Calculated properties

1. Σ7 (321) symmetric tilt boundary about [-111] in CsCl-type NiAl with silicon in place of aluminum, boundary loaded with 3.26 solute atoms per nm²: r2SCAN nearest-neighbor Si-Ni distance (shortest) 2.29 Å, nearest-neighbor Si-Al distance (shortest) 2.62 Å, net Bader charge of the Si solute atom -0.07 e, additional expansion perpendicular to the boundary plane vs. the clean boundary -0.03 Å